KY2CuS4 in Cmcm by r²SCAN+rVV10, without spin-orbit coupling, over all directions → average electron effective mass 0.68 m_e
orthorhombic Ag3AsS4 in Pmn2_1, #31 by r²SCAN+rVV10, without spin-orbit coupling, over all directions → average electron effective mass 0.23 m_e
MgGa2SnN4 in I-42m by HSE06 with spin-orbit coupling where it matters, over all directions → average electron effective mass 0.19 m_e
tetragonal ordered Sn0.5Ge0.5O2 in I4_1md, #109 by HSE06 with spin-orbit coupling where it matters → average electron effective mass 0.25 m_e
tetragonal In2TeS2 in I4_1md, #109 by r²SCAN+rVV10, without spin-orbit coupling, over all directions → average electron effective mass 0.25 m_e
BaLa2O4 in Pnma by HSE06 with spin-orbit coupling where it matters, over all directions → average electron effective mass 0.82 m_e
chalcopyrite SnMgP2 by r²SCAN, without spin-orbit coupling, over all directions → average electron effective mass 0.19 m_e
LiGe2N3 in Cmc21 by r²SCAN, without spin-orbit coupling, over all directions → average electron effective mass 0.32 m_e
monoclinic Dy3SbO3 in C2/m, #12 by r²SCAN+rVV10 → average electron effective mass 2.57 m_e
orthorhombic GaMg2SbN4 in Pmn2_1, #31 by r2SCAN → average electron effective mass 0.21 m_e
tetragonal Ba3GeO5 in I4/mcm, #140 by r²SCAN, without spin-orbit coupling, over all directions → average electron effective mass 0.47 m_e
tetragonal Ga4GeSb2Te in I-42m, #121 by r²SCAN+rVV10 → average electron effective mass 0.12 m_e
Ba2ZnO3 in C2/c by HSE06 with spin-orbit coupling where it matters, over all directions → average electron effective mass 0.37 m_e
tetragonal BaTe2 in I4/mcm, #140 by r²SCAN+rVV10 → average electron effective mass 0.46 m_e
Zn3Ta2O8 in C2/c by r²SCAN+rVV10 → average electron effective mass 0.82 m_e
rhombohedral ordered In1.5Ga0.5O3 in R-3, #148 by HSE06 with spin-orbit coupling where it matters, over all directions → average electron effective mass 0.23 m_e